Simulation summary

crystal; space group; system; theory; remark; result
O vacancy near the interface of orthorhombic Hf0.5Zr0.5O2(100) on amorphous Al2O3; -; 0.8 Å into the orthorhombic Hf0.5Zr0.5O2 from interface 1, at a site bonded to 1 Al + 1 Hf + 1 Zr; DFT (r2SCAN); "one site in one model; shallow levels aren't counted"; "favored charge state at E_F = E_V of orthorhombic Hf0.5Zr0.5O2 2 e; lowest-formation-energy charge state at the CBM of orthorhombic Hf0.5Zr0.5O2 0.00 e"
gaseous Mn(iPr-amd); -; name: (N,N'-diisopropylacetamidinato)manganese; G0W0@ωB97X-D3(BJ)//ωB97X-D3(BJ); not checked against measurements; BE of occupied level 37 (levels counted from the highest, degeneracies grouped) 28.8 eV
interstitial O in amorphous In-Ga-Zn oxide (In:Ga:Zn = 2:3:1); -; at a site where it rests at charge 0 as a peroxide ion, with O bonded to Ga at 2.09 Å, In at 2.26 Å, In at 2.42 Å, and O bonded to In at 2.18 Å, In at 2.28 Å, Fermi level at the conduction band minimum, against ½O2; HSE06 (relaxed in HSE06); "a learned potential made the glass; not checked against measurements, and a related check on crystals missed; one site in one model; includes a lasting rearrangement of the glass; a lower form of another sort isn't counted"; formation energy of the defect in the -1 charge state 0.15 eV
diamond-cubic Ge; -; substitutional copper (Cu_Ge); hybrid DFT (HSE06); -; "minimum Cu–Ge interatomic distance in charge state 0 2.31 Å; off-center displacement of Cu (charge state 0) 0.00 Å"
bare Mo(110) surface; -; gain peak (mostly the bend of CH bonded to two C and N) in the infrared difference spectrum (after less before, reacting groups only, field normal to the surface, 20 cm-1 line width) of the step SiH3(NiPr2) → SiH3* + NiPr2*, cell area 1.1 nm²; r2SCAN+rVV10; "not checked against measurements; the product may have lower forms"; ΔI_IR gained per cell (equal-height single line) 8.2 km/mol
polar orthorhombic (Pca2_1) Hf0.5Zr0.5O2, La on 6.25% of cation sites, Gd on 6.25% of cation sites, compensating O vacancies on 3.12% of O sites; -; zero external stress, one Hf14Zr14La2Gd2O62 SQS supercell, one domain, index 1 for the long axis and 3 for the polar axis, pointing along P relative to fluorite; DFT (PBEsol); not checked against measurements; "elastic stiffness coefficient c44 (Voigt notation) 70 GPa; elastic stiffness coefficient c55 (Voigt notation) 61 GPa; elastic stiffness coefficient c66 (Voigt notation) 91 GPa"
hexagonal TaN (tantalum nitride); #187; freestanding 0.72 nm thick membrane with (0001) surface orientation, made, 5 atomic layers thick, Ta-terminated top and bottom, top side covered with 6.7 ordered H adatoms per nm²; PBEsol + non-self-consistent spin-orbit coupling on rescaled r2SCAN geometries; functionals differ widely on its moments; density of states at the Fermi energy per conductor atom 0.314 states/(eV atom)
MoC; P-6m2; Fe migration by the vacancy mechanism, on C's site, paired with a vacancy of C; optB86b-vdW on r2SCAN geometries; "the same calculation in r2SCAN missed its lab check; a lower path may be missing"; activation energy of diffusion at a fixed vacancy concentration 2.22 eV
gas-phase dissociation CoCp(vtms) → Co(vtms) + Cp; -; vtms: vinyltrimethylsilane; ωB97M-V//ωB97X-D3(BJ); "not checked against measurements; a ground state's spin is unsure; spin-contaminated"; BDE(0 K) 4.06 eV
monoclinic ZrO2; #14; complex formed by gallium substituting for zirconium and an oxygen vacancy defect (Ga_Zr–Vac_O), charge -2, spin 1/2, on the O site with 3 Zr at a mean 2.09 Å, about C1 symmetry, nucleus: Zr with 7 O at 2.09 to 2.27 Å, 3.36 Å from the atom with the most spin; r2SCAN on HSE06 geometries; "hardly checked against measurements for such a metal; the orbital term is left out, and may be large; the isotropic part lacks core polarization; in a test radical the isotropic part was over 25% off the all-electron value"; ⁹¹Zr dipolar hyperfine term T (A∥ = a_iso + 2T) -3.18 MHz
Si-doped BAs (F-43m, 3.12% of As sites substituted, 1.1×10²¹ cm⁻³); -; periodic dopants in the neutral charge state, lattice vectors of the r2SCAN-relaxed undoped host, spin-orbit effects omitted; LAK on r2SCAN geometries; the same calculation in HSE06 missed its lab check; "hole optical effective mass 0.363 m_0; bare free-carrier plasmon energy 2.08 eV"
monoclinic HfO2; #14; complex formed by tin substituting for hafnium and an interstitial hydrogen atom (Sn_Hf–H_i), M_tot = 1 μ_B at q = 0, M_tot = 0 μ_B at q = -1, metastable state at q = -1; DFT (r2SCAN); "one charge is never the lowest (negative U); such barriers missed their lab check, and real ones can be far lower"; "height of the crossing point above the initial-state minimum in the configuration coordinate diagram, electron capture at q = 0 0.02 eV; Marcus-theory energy barrier to electron capture, initial charge 0 0.01 eV"
bare Ta(110); -; ordered monolayer of the carboxylic acid C13H26O2 (R-COOH → RCOO* + ½ H2, R = dodecyl); rev-vdW-DF2; "not checked against measurements; a small difference, which magnifies errors; at one density or more, a carboxylate has bent over, and binds through its carbon too"; "differential reaction energy per molecule from 3.72 to 4.35 molecules/nm² (negative = favorable) -3.1 eV; differential reaction energy per molecule from 4.35 to 5.21 molecules/nm² (negative = favorable) -3.2 eV"
theta-Al2O3; #12; complex formed by magnesium substituting for aluminum and nitrogen substituting for oxygen (Mg_Al–N_O), charge +1, spin 1/2, on the O site with 3 Al at a mean 1.83 Å and the Al site with 6 O at a mean 1.93 Å, about C1 symmetry, nucleus: Al with 3 O at 1.72 to 1.76 Å and 1 N at 1.91 Å, 1.91 Å from the atom with the most spin; r2SCAN on HSE06 geometries; the isotropic part lacks core polarization; "isotropic hyperfine parameter a for ²⁷Al -26.4 MHz; axial part b of the aluminum-27 hyperfine interaction (A∥ = A_iso + 2b) 1.27 MHz"
a-InGaZnO (In:Ga:Zn = 5:1:6); -; "In atom (bonded to 6 O; 2.67 Å from the defect) at interstitial H (charge +1; as a hydroxyl; nearest metals Zn at 2.4 Å, Ga at 2.5 Å, In at 2.7 Å, In at 2.7 Å and In at 3.0 Å)"; HSE06 on r2SCAN geometries; "such values missed their lab check, which had only other elements; a learned potential made the glass; includes a lasting rearrangement of the glass"; C_Q (e²qQ/h) of ¹¹⁵In 102 MHz
hydroxylated α-cristobalite SiO2(101) with 4.9 single silanols per nm²; -; "reaction O-SiHMe(OEt)* + O3 → O-SiMe(OEt)(OOOH)* (oxidant's insertion; following O-H* + SiHMe(OEt)2 → O-SiHMe(OEt)* + EtOH; the grafted Si is bonded to one O of the surface), 1.63 nm² surface cell"; r2SCAN+rVV10; -; "zero-point correction to E_a from the adsorbed state -0.06 eV; change in the transition-state energy on including ZPE, versus separated reactants -0.03 eV; ZPE correction to the adsorption energy of the unreacted adsorbed state 0.03 eV; change in the product's energy relative to the separated reactants on including ZPE 0.19 eV"
aqueous reaction of HCl with Si(NH2)3–N(SiH3)2 (a molecular model of silicon nitride) to cleave the Si–N linkage; -; direct mechanism with no adduct intermediate, 3 additional explicit waters, preformed etchant complex at 1 mol/L; PBE0-D3(BJ)/SMD//B3LYP-D4; "this method missed its lab check; the change with temperature is unreliable; another of the molecules may react from a side branch more easily; ωB97M-V's Si-N barriers are far below those from measured etch rates"; common logarithm of the transition-state theory (TST) rate per bond per second with 1 molar pre-associated etchant at 80 °C -0.6
rock-salt MgO; -; vanadium substituting for magnesium, net magnetization 2 μB (q = +1), 3 μB (q = 0); HSE06 + one-dimensional multiphonon theory; "other routes probably dominate; such values missed their lab check badly, and real capture can be far faster"; "direct multiphonon electron capture cross-section at 300 K, charge state +1 1.8e-20 cm²; direct multiphonon electron capture cross-section at 150 K, charge state +1 2.4e-20 cm²; direct multiphonon electron capture cross-section at 450 K, charge state +1 2.6e-20 cm²; nonradiative electron capture coefficient at 300 K, direct multiphonon emission, for a center initially in charge state +1 3.5e-13 cm³/s; activation energy of the electron capture cross-section near 300 K, charge state +1 0.01 eV"
BN; F-43m; interstitial N, net spin 2 μB at charge +1 and 1 μB at charge 0; DFT (r2SCAN); such values missed their lab check; "Franck–Condon energy E_FC in final charge state +1, from the ground-state geometry of initial charge state 0 0.64 eV; S (q = +1, from the q = 0 geometry) 5.9; effective harmonic phonon energy of the q = +1 potential energy curve in the +1/0 configuration coordinate diagram 97 meV; Franck–Condon energy E_FC in final charge state 0, from the ground-state geometry of initial charge state +1 0.65 eV; S (q = 0, from the q = +1 geometry) 5.7; effective harmonic phonon energy of the q = 0 potential energy curve in the +1/0 configuration coordinate diagram 103 meV"
hexagonal La2O3; P-3m1; Hf on La's site next to a vacancy of O, charge -2, spin 3/2, on the O site with 4 La at a mean 2.39 Å, about C3v symmetry, nucleus: Hf with 3 O at 2.02 Å, part of the defect, 3.41 Å from the atom with the most spin; r2SCAN on HSE06 geometries; "hardly checked against measurements for such a metal; the ground state is unsure; the isotropic part lacks core polarization"; "A_iso(¹⁷⁷Hf) -90.9 MHz; ¹⁷⁷Hf dipolar HFC A_dip (A∥ = A_iso + 2A_dip) 2.08 MHz"
β-Ga2O3; C2/m; C on O's site next to Ca on Ga's site, in its lowest form at each charge; hybrid DFT (HSE06); "the pair may not be bound; the supercell may bias an open shell's anisotropy; not checked against measurements"; "lowest eigenvalue of the elastic dipole tensor in charge state -2, with the Fermi level at the VBM (positive for lattice expansion) 22.8 eV; middle eigenvalue of the elastic dipole tensor, charge state -2, E_F at the valence band maximum (positive for lattice expansion) 25.7 eV; highest principal component of the elastic dipole tensor, P_max (charge state -2, Fermi level at the valence band maximum, positive for expansion of the host) 27.0 eV"
Ga-Zn-O in the amorphous phase (Ga:Zn at. ratio 1:5); -; "O atom (bonded to 4 Zn; 2.93 Å from the defect) at an O vacancy (charge 0; the missing O was bonded to 4 Zn; nearest metals Zn at 1.3 Å, Zn at 1.7 Å, Zn at 1.8 Å, Zn at 2.9 Å and Zn at 3.5 Å)"; HSE06 on r2SCAN geometries; "such values missed their lab check; a learned potential made the glass"; ¹⁷O C_Q 1.10 MHz
4H-SiC; -; ruthenium substituting for carbon (Ru_C), 4H, C(k) site, neutral charge state, defect concentration 1×10²⁰ cm⁻³; HSE06 (partly with r2SCAN force constants) + T-matrix and Boltzmann transport; "the same calculation in r2SCAN missed its lab check; from a small supercell, whose images affect the defect strongly; rough, as it relaxed to another structure than r2SCAN's; that move may be an artifact of one k-point"; "mean defect scattering rate of 2 THz phonons 1.6 ns⁻¹; mean defect scattering rate of 3 THz phonons 48 ns⁻¹; mean defect scattering rate of 4 THz phonons 170 ns⁻¹; mean defect scattering rate of 6 THz phonons 140 ns⁻¹; mean defect scattering rate of 8 THz phonons 150 ns⁻¹; mean defect scattering rate of 12 THz phonons 180 ns⁻¹"
the reaction SiBr3* → SiBr2* + Br* on Si-terminated Mo5Si3(110); -; -; rev-vdW-DF2; further bonds break past the saddle; "r(Br···Si) of the scissile bond in the transition structure 3.06 Å; magnitude of the TS imaginary frequency with the slab atoms held fixed 53 cm^-1; net QTAIM charge on the adsorbate in the transition state -0.81 e; ZPE correction to E_a,fwd -0.01 eV"
polar o-Hf0.5Zr0.5O2 with 6.25% of the cations replaced by Ca and 3.12% of the O sites left vacant as compensation; -; (111) film, -2% biaxial strain, Hf15Zr15Ca2O62 SQS cell, homogeneous polarization switching via Pbcm with O crossing the cation planes; DFT (PBEsol); "the same calculation in r2SCAN+rVV10 missed its lab check; real films switch at far lower fields"; "forward intrinsic coercive field (maximum-slope estimate from the switching path) 16.3 MV/cm; E_c (intrinsic, max. path slope, backward) 18.3 MV/cm"
ordered Hf0.5Zr0.5O2; #7; germanium substituting for hafnium (Ge_Hf), net magnetization 1 μB (q = +1), 0 μB (q = 0); DFT (r2SCAN); "the host itself traps this carrier about as well; this method missed its lab check"; "E(+/0) - E_VBM 0.05 eV; E_CBM - E(+/0) 4.41 eV"
SiH3* → SiH2* + H* on Si-terminated IrSi(011) (b < a < c) with 15.3 Si nm⁻² preadsorbed; -; surface cell area 1.57 nm²; rev-vdW-DF2; "this method missed its lab check on clean surfaces' barriers; the layer is metastable; the clean surface's value is doubtful"; change in apparent activation energy relative to the clean surface, both measured from the gas phase 0.86 eV
GaN; -; Tc substituting for Ga, charge +2, spin 1, about C3v symmetry, nucleus: Ga with 4 N at 1.94 to 1.96 Å, 5.53 Å from the atom with the most spin, mean of 3 alike; PBEsol on HSE06 geometries; -; "⁶⁹Ga quadrupolar coupling constant C_Q 5.63 MHz; spin density integrated over the atom's Voronoi cell 0.001 electrons"
one W adatom at the A step of Ir(111), the step with a square microfacet; -; -; r2SCAN+rVV10; -; step-foot site energy referenced to the terrace -1.712 eV
the aqueous cleavage of the Si-O bond of Si(OSiH3)F2-OSiH3 (a cluster model of SiO2) by acid hydrolysis with H3O⁺; -; 6 further explicit waters, etchant at 1 mol/L, associative path; LC-ωPBE-D3(BJ)/SMD//B3LYP-D4; "this method missed its lab check; probably too high, as the hydronium must stay beside the bond"; "G(reactant complex) − G(separated reactants) at 25 °C 34.0 kJ mol⁻¹; ΔG‡(TS1) vs. separated reactants (Si–O formation, 25 °C) 62.7 kJ mol⁻¹; ΔG(INT1, adduct) at 25 °C relative to separated reactants 43.1 kJ mol⁻¹; Gibbs free energy change from the isolated reactants to the second transition state (hydrogen transfer) at 25 °C 48.9 kJ mol⁻¹; second-intermediate free energy referenced to the free reactants (adduct, 25 °C) 44.5 kJ mol⁻¹; free energy of the third activated complex (H transfer) relative to the sum of the individual reactant free energies at 25 °C 56.9 kJ mol⁻¹"
orthorhombic RhSi (rhodium silicide); #62; vacancy-mediated cobalt diffusion, at a Rh lattice site with a paired Rh vacancy, cell axes ordered b < a < c; PBEsol on r2SCAN geometries; "the same calculation in r2SCAN missed its lab check; an upper bound"; activation energy of diffusion at a fixed vacancy concentration 2.94 eV
a single Sb adatom on Pt(111); -; -; DFT (PBEsol); not checked against measurements; E_b of the adatom relative to the free atom (negative = bound) -5.143 eV